DFT results

compound; system; method; remark; result
initially bare Si(100), with buckled dimers (p(2×2)), after adsorbing 8.5 Cl per nm²; reaction HCl(g) → Cl(surface) + 1/2 H2(g), 1.18 nm² cell; rev-vdW-DF2//r2SCAN+rVV10; "r2SCAN+rVV10 missed its lab check on metals; a rebuilt layer, which a real surface needn't reach"; mean reaction energy (from zero up to this coverage) -1.41 eV
β-Si3N4(0001) with 6.0 NH2 and 6.0 NH per nm², after replacing 4.0 NH2 per nm² by Cl; reaction NH2(surface) + HCl(g) → Cl(surface) + NH3(g), 1.50 nm² cell; r2SCAN+rVV10; not checked against measurements; "mean reaction energy (from zero up to this coverage) -0.42 eV; mean reaction energy (from 2.0 per nm² up to this coverage) -0.36 eV"
bare Cu(110) following hydrogen adsorption, 22.3 × 10¹⁴ cm⁻² H added; reaction 1/2 H2(g) → H(surface), 0.72 nm² cell; r2SCAN+rVV10; this method missed its lab check; "mean reaction energy (from zero up to this coverage) -0.12 eV; mean reaction energy (from 16.7 per nm² up to this coverage) 0.19 eV"
H adsorbed on clean Ge(100)-p(2×2) with tilted dimers, 1.6 atoms/nm²; reaction 1/2 H2(g) → H(surface), 1.28 nm² cell; (RPA+rSE)@PBEsol//r2SCAN+rVV10; r2SCAN+rVV10 missed its lab check on metals; mean reaction energy (from zero up to this coverage) -0.56 eV
bromine-modified amorphous InGaZnO4 (bare starting surface, 1.7 substitutions/nm², each replacing one O with 2 Br); reaction O(surface) + Br2(g) → 2 Br(surface) + 1/2 O2(g), 1.16 nm² cell; RPBE//r2SCAN+rVV10; "not checked against measurements; one patch of a glass that a learned potential made"; mean reaction energy (from zero up to this coverage) -0.94 eV
bare Ir(111) following fluorine adsorption, 5.2 × 10¹⁴ cm⁻² F added; reaction HF(g) → F(surface) + 1/2 H2(g), 0.76 nm² cell; RPBE//r2SCAN+rVV10; r2SCAN+rVV10 missed its lab check; mean reaction energy (from zero up to this coverage) 0.58 eV
fluorinated monoclinic ZrO2(001), with 7.5 bridging F per nm², after adsorbing 1.9 HF per nm²; reaction HF(g) → HF(surface, split or whole), 1.07 nm² cell; rev-vdW-DF2//r2SCAN+rVV10; not checked against measurements; "mean reaction energy (from zero up to this coverage) -1.41 eV; mean reaction energy (from 0.9 per nm² up to this coverage) -1.50 eV"
initially bare α-quartz SiO2(0001), closed by siloxane bridges, after adsorbing 4.9 HCl per nm²; reaction HCl(g) → HCl(surface, split or whole), 1.44 nm² cell; HSE06//r2SCAN+rVV10; "not checked against measurements; a rebuilt layer, which a real surface needn't reach"; "mean reaction energy (from zero up to this coverage) -0.54 eV; mean reaction energy (from 3.5 per nm² up to this coverage) -0.58 eV"
F-modified alpha-Al2O3(0001) carrying 15.3 bridging F per nm², after each of 2.9 O per nm² was replaced by 2 F; reaction O(surface) + F2(g) → 2 F(surface) + 1/2 O2(g), 1.37 nm² cell; r2SCAN+rVV10; "not checked against measurements; a rebuilt layer, which a real surface needn't reach"; mean reaction energy (from zero up to this coverage) -3.73 eV
previously adsorbate-free (100) face of MgO loaded with 5.7 HF per square nanometer; reaction HF(g) → HF(surface, split or whole), 1.41 nm² cell; r2SCAN+rVV10; "not checked against measurements; a rebuilt layer, which a real surface needn't reach"; "mean reaction energy (from zero up to this coverage) -1.98 eV; mean reaction energy (from 2.8 per nm² up to this coverage) -2.35 eV"
rearranged form of bare β-Ga2O3(010), after adsorbing 10.2 HBr per nm²; reaction HBr(g) → HBr(surface, split or whole), 1.37 nm² cell; HSE06//r2SCAN+rVV10; "not checked against measurements; a rebuilt layer, which a real surface needn't reach"; "mean reaction energy (from zero up to this coverage) -1.40 eV; mean reaction energy (from 7.3 per nm² up to this coverage) -0.63 eV"
initially bare Al(110), after adsorbing 8.9 O per nm²; reaction 1/2 O2(g) → O(surface), 0.90 nm² cell; RPBE//r2SCAN+rVV10; "r2SCAN+rVV10 missed its lab check; a rebuilt layer, which a real surface needn't reach"; "mean reaction energy (from zero up to this coverage) -4.09 eV; mean reaction energy (from 6.7 per nm² up to this coverage) -4.13 eV"